Crystal & Symmetry & System & observed & Theory & Remark & Result \\
\hline
Bi$_{4}$Sb$_{2}$Se$_{3}$Te$_{6}$ & #156 & neutral Se on the Te site (SeTe) (site 3 of 6), 60-atom cell, μ$_{i}$ = μ$_{i}$(pure element) & - & SCAN+rVV10 & doubtful: it includes the strain energy of another functional's geometry & formation energy -0.09 eV \\
titanium trialuminide & #69 & - & - & PBEsol+DMFT & - & largest long-lived d-shell local moment in the paramagnetic state 0.147 μ_B; largest unscreened (instantaneous) d-shell local moment 1.668 μ_B; quasi-particle mass in units of the bare band mass 1.133 \\
LiTl$_{2}$FeF$_{6}$ & #225 & neutral interstitial F ($\mathrm{F_{i}}$), supercell size: 30 atoms & - & B3LYP & doubtful: the moment doesn't fit the electron count, so bands are partly filled on this k-mesh & computed widest DOS gap near the Fermi level E$_{F}$ 1.621 eV; computed energy gap between occupied and unoccupied states 0.000 eV; net spin magnetization integrated over the cell 15 μ_B; largest atomic spin magnetic moment 4.179 μ_B \\
Sr$_{2}$AuCu$_{3}$Sn$_{4}$ & #115 & - & - & r2SCAN meta-GGA & - & near-Fermi-level density of states (DOS, window half-width ≈ 0.4 eV) 0.401 states/eV per atom \\
cubic Laves phase NbCo$_{2}$ & - & substitutional Zr on the Co site (ZrCo), 25% Zr-doped & - & HSE06 hybrid DFT & - & near-Fermi-level density of states (DOS, window half-width ≈ 0.4 eV) 0.616 states/eV per atom \\
La8AsP3Se4 & C2 & - & - & optPBE-vdW & doubtful: it includes the strain energy of another functional's geometry & alloy formation enthalpy from the C2/c parent compounds La$_{2}$AsSe and La$_{2}$PSe 0.770 meV/atom \\
Co$_{2}$Ga$_{3}$ & #164 & - & - & HSE06 hybrid DFT & - & C$_{33}$ 332.3 GPa; C$_{44}$ 53.45 GPa; Poisson's ratio (Voigt–Reuss–Hill average) 0.310 \\
RbZnP & #194 & (11$\bar{2}$0) face, 6.1 Å thick & - & DFT-LDA & - & ionization potential (IP) 3.78 eV \\
ordered Ba$_{0.75}$Sr$_{0.25}$ & #12 & (100) face, 15.3 Å thick & - & SCAN+rVV10 & - & work function Φ 2.39 eV \\
La$_{2}$AgSn$_{2}$ & - & (100) film, ca. 8 Å thick, in the ordered crystal's own setting & - & v2-sregTM & - & near-Fermi-level density of states (DOS, window half-width ≈ 0.2 eV) 0.772 states/eV per atom \\
Ru$_{2}$NiAl$_{2}$ & #107 & - & - & PET-OMat-S (machine-learned potential) & - & K$_{0}$ 192 GPa \\
ScInW$_{2}$O$_{8}$ & #164 & substitutional Mo on the W site (MoW), 16.7% Mo-doped & - & r²SCAN+rVV10 & - & computed widest DOS gap near the Fermi level E$_{F}$ 3.136 eV; computed energy gap between occupied and unoccupied states 3.136 eV \\
Ba$_{2}$CaAl$_{2}$P$_{4}$ & #12 & - & - & DFT (PBEsol) & - & computed widest DOS gap near the Fermi level E$_{F}$ 0.256 eV; computed energy gap between occupied and unoccupied states 0.256 eV \\
Sc5BiTe4 & Immm & (010) surface, 5.8 Å film & - & SevenNet-l3i5 (machine-learned potential) & - & surface energy σ 0.21 J/m2 \\
Ca$_{8}$BiAs$_{3}$O$_{2}$ & #38 & - & - & SCAN & - & electron effective mass 0.28 m_0 \\
CaCu$_{2}$Zn$_{2}$ & #139 & - & - & r2SCAN meta-GGA & - & lattice parameter along the a axis 4.149 angstrom; unit-cell edge length c 20.14 angstrom; volumetric mass density 5.707 g/cm³; average distance from each atom to its closest neighbor 2.581 angstrom; smallest interatomic separation 2.423 angstrom \\
TiAg$_{2}$F$_{8}$ & #164 & - & - & r²SCAN+SOC & - & near-Fermi-level density of states (DOS, window half-width ≈ 0.4 eV) 0.149 states/eV per atom \\
AgCu$_{2}$BiF$_{8}$ & #97 & neutral Ag on the Cu site (AgCu), supercell size: 24 atoms & - & DFT-LDA & - & net spin magnetization integrated over the cell 0.000 μ_B; largest atomic spin magnetic moment 0.000 μ_B \\
4H-germanium & - & substitutional Li (LiGe) (site 1 of 2), 1 out of 32 & - & rev-vdW-DF2 & - & computed energy gap between occupied and unoccupied states 0.000 eV \\
Mg$_{3}$Y$_{3}$AgCuZn & #174 & neutral Mg on the Y site (MgY), 27-atom cell, μ$_{i}$ = μ$_{i}$(pure element) & - & PET-OMat-S (machine-learned potential) & - & formation energy 0.52 eV \\
Sc$_{4}$BBi$_{2}$ & #139 & - & - & r2SCAN meta-GGA & - & computed band gap 0.00 eV \\
Sc$_{3}$O & #167 & (10$\bar{1}$0) face, 6.4 Å thick & - & HSE06 hybrid DFT & doubtful: it includes the strain energy of another functional's geometry & surface energy σ 1.17 J/m2 \\
RbMnSe$_{2}$ & #119 & (100) face, 5.9 Å thick & - & DFT (PBEsol) & doubtful: the smearing may have much effect on the result & magnetic moment 0.99 μ_B/atom \\
pyrite-type tin dioxide & - & - & SnO2 (phase not stated): band gap 3.5 eV (before swift heavy ion irradiation) & HSE06 hybrid DFT & - & computed widest DOS gap near the Fermi level E$_{F}$ 2.658 eV; computed energy gap between occupied and unoccupied states 2.658 eV \\